DFT results

## Zr2NbMoC3 (space group R3m), on the lattice of Ta2NbMoC3
r2SCAN meta-GGA results
average nearest-neighbor distance ⟨d_NN⟩: 2.180 angstrom
mean distance between the Zr site and its first-shell neighbors: 2.248 angstrom

## Cs₃LaSc₂S₆ (space group No. 8)
GAM results
remark: doubtful: it includes the strain energy of another functional's geometry
ΔH_f: -1.4 eV per atom